Simulation summary

r²SCAN predicts that Co3MnTe4 (P-43m) has an rms vibrational amplitude of cobalt along a single axis at T = 0 K of 0.048 Å, an rms vibrational amplitude of manganese along a single axis at T = 0 K of 0.048 Å and an rms vibrational amplitude of tellurium along a single axis at T = 0 K of 0.041 Å.

r²SCAN gives PdB2O4 (I-42d, No. 122) an rms vibrational amplitude of palladium along a single axis at T = 0 K of 0.031 Å, an rms vibrational amplitude of boron along a single axis at T = 0 K of 0.047 Å and an rms vibrational amplitude of oxygen along a single axis at T = 0 K of 0.047 Å.

r²SCAN gives scheelite-type AgTcO4 an rms vibrational amplitude of silver along a single axis at T = 0 K of 0.048 Å, an rms vibrational amplitude of technetium along a single axis at T = 0 K of 0.040 Å and an rms vibrational amplitude of oxygen along a single axis at T = 0 K of 0.068 Å.

r²SCAN gives Nd(HCO2)3 (R3m, No. 160) an rms vibrational amplitude of neodymium along a single axis at T = 0 K of 0.033 Å, an rms vibrational amplitude of hydrogen along a single axis at T = 0 K of 0.149 Å, an rms vibrational amplitude of carbon along a single axis at T = 0 K of 0.063 Å and an rms vibrational amplitude of oxygen along a single axis at T = 0 K of 0.066 Å.

r²SCAN gives monoclinic ErO(OH) an rms vibrational amplitude of erbium along a single axis at T = 0 K of 0.029 Å, an rms vibrational amplitude of oxygen along a single axis at T = 0 K of 0.056 Å and an rms vibrational amplitude of hydrogen along a single axis at T = 0 K of 0.165 Å.

r2SCAN+rVV10 gives RbGaSbH (P3m1, No. 156) an rms vibrational amplitude of rubidium along a single axis at T = 0 K of 0.055 Å, an rms vibrational amplitude of gallium along a single axis at T = 0 K of 0.047 Å, an rms vibrational amplitude of antimony along a single axis at T = 0 K of 0.042 Å and an rms vibrational amplitude of hydrogen along a single axis at T = 0 K of 0.141 Å.

r²SCAN predicts that Zr4Fe2N (Fd-3m, No. 227) has an rms vibrational amplitude of zirconium along a single axis at T = 0 K of 0.036 Å, an rms vibrational amplitude of iron along a single axis at T = 0 K of 0.047 Å and an rms vibrational amplitude of nitrogen along a single axis at T = 0 K of 0.053 Å.

r²SCAN gives La3BO3N2 (Pnma, No. 62) an rms vibrational amplitude of lanthanum along a single axis at T = 0 K of 0.033 Å, an rms vibrational amplitude of boron along a single axis at T = 0 K of 0.052 Å, an rms vibrational amplitude of oxygen along a single axis at T = 0 K of 0.062 Å and an rms vibrational amplitude of nitrogen along a single axis at T = 0 K of 0.060 Å.

r²SCAN predicts that orthorhombic Ni4B3 has an rms vibrational amplitude of nickel along a single axis at T = 0 K of 0.039 Å and an rms vibrational amplitude of boron along a single axis at T = 0 K of 0.058 Å.

r2SCAN+U predicts that Mn2CrO4 (C2/c, No. 15) has an rms vibrational amplitude of manganese along a single axis at T = 0 K of 0.040 Å, an rms vibrational amplitude of chromium along a single axis at T = 0 K of 0.037 Å and an rms vibrational amplitude of oxygen along a single axis at T = 0 K of 0.053 Å.

r²SCAN gives wurtz-stannite Cu2FeSiS4 an rms vibrational amplitude of copper along a single axis at T = 0 K of 0.052 Å, an rms vibrational amplitude of iron along a single axis at T = 0 K of 0.049 Å, an rms vibrational amplitude of silicon along a single axis at T = 0 K of 0.048 Å and an rms vibrational amplitude of sulfur along a single axis at T = 0 K of 0.049 Å.

r²SCAN gives CoNi8 (I4/mmm, No. 139) an rms vibrational amplitude of cobalt along a single axis at T = 0 K of 0.039 Å and an rms vibrational amplitude of nickel along a single axis at T = 0 K of 0.038 Å.